Calculated properties

According to hybrid DFT (HSE06), Ga on Si's site next to N on O's site in α-quartz SiO2 (P3221) (charge 0, spin 1, about C1 symmetry, nucleus: O with 1 Si at 1.59 Å and 1 Ga at 1.77 Å, 2.8 Å from the atom with the most spin) has an integrated p spin density inside the atomic PAW sphere of 0.039 electrons.
At the hybrid DFT (HSE06) level, the O-F pair (O_i–F_i) in 4H-SiC (4H polytype, charge 0, spin 1/2, about Cs symmetry, nucleus: O with 1 C at 1.40 Å and 2 Si at 1.75 to 1.76 Å, part of the defect, 1.4 Å from the atom with the most spin) (remark: this charge is never the stable one) shows an integrated p spin density inside the atomic PAW sphere of 0.034 electrons.
At the hybrid DFT (HSE06) level, a Fe interstitial defect (Fe_i) in monoclinic HfO2 (charge 0, spin 1, about C1 symmetry, nucleus: O with 3 Hf at 2.06 to 2.18 Å, 2.52 Å from the atom with the most spin) shows an integrated p spin density inside the atomic PAW sphere of 0.018 electrons.
According to hybrid DFT (HSE06), Se on O's site in InGaZnO4 (P2/m) (Ga and Zn ordered in rows, charge +3, spin 1/2, on the O site with 1 Ga and 3 In at a mean 2.15 Å, about C1 symmetry, nucleus: O with 1 Zn at 2.00 Å, 2 In at 2.18 to 2.19 Å and 1 Se at 2.28 Å, 2.28 Å from the atom with the most spin) (remark: this charge is never the stable one) has an integrated p spin density inside the atomic PAW sphere of 0.276 electrons.
According to hybrid DFT (HSE06), Mg incorporated on the Si sublattice (Mg_Si) in β-Si3N4 (P63/m, hexagonal) (charge -1, spin 1/2, about Cs symmetry, nucleus: N with 3 Si at 1.72 to 1.74 Å, 2.76 Å from the atom with the most spin, mean of 2 alike) has an integrated p spin density inside the atomic PAW sphere of 0.014 electrons.
At the hybrid DFT (HSE06) level, Zn incorporated on the Al sublattice (Zn_Al) in alpha-Al2O3 (R-3c, rhombohedral) (charge +1, spin 1, about C3 symmetry, nucleus: O with 3 Al at 1.90 to 1.99 Å and 1 Zn at 2.08 Å, with the most spin, mean of 3 alike) shows an integrated p spin density inside the atomic PAW sphere of 0.309 electrons.
At the hybrid DFT (HSE06) level, Fe incorporated on the Ti sublattice (Fe_Ti) in anatase TiO2 (charge -1, spin 5/2, about D2d symmetry, nucleus: O with 2 Ti at 1.90 to 1.91 Å and 1 Fe at 2.04 Å, 2.04 Å from the atom with the most spin, mean of 2 alike) shows an integrated p spin density inside the atomic PAW sphere of 0.088 electrons.
According to hybrid DFT (HSE06), the vacancy-Al pair (V_Zn–Al_Zn) in wurtzite ZnO (P63mc, hexagonal) (charge +1, spin 1, about Cs symmetry, nucleus: O with 3 Zn at 1.89 to 1.91 Å, 3.47 Å from the atom with the most spin) has an integrated p spin density inside the atomic PAW sphere of 0.043 electrons.
At the hybrid DFT (HSE06) level, the Si-N pair (Si_In–N_O) in bixbyite In2O3 (Ia-3, cubic) (charge +3, spin 1/2, on the In site with 6 O at a mean 2.19 Å, about C1 symmetry, nucleus: N with 1 O at 1.36 Å and 1 Si at 1.79 Å, part of the defect and with the most spin) shows an integrated p spin density inside the atomic PAW sphere of 0.479 electrons.
At the hybrid DFT (HSE06) level, Sb on Si's site in Si2N2O (Cmc21) (charge 0, spin 1/2, about C1 symmetry, nucleus: N with 2 Si at 1.71 to 1.72 Å and 1 Sb at 1.99 Å, 1.99 Å from the atom with the most spin) shows an integrated p spin density inside the atomic PAW sphere of 0.038 electrons.
According to hybrid DFT (HSE06), a N self-interstitial (N_i) in w-AlN (charge +2, spin 1/2, about C1 symmetry, nucleus: N with 1 N at 1.19 Å and 2 Al at 1.95 to 1.99 Å, part of the defect, 1.19 Å from the atom with the most spin) has an integrated p spin density inside the atomic PAW sphere of 0.172 electrons.